DFT results

ZnCs2GeS4 (space group C2) by DFT-r2SCAN → shear modulus G 8 GPa, tensile modulus 20 GPa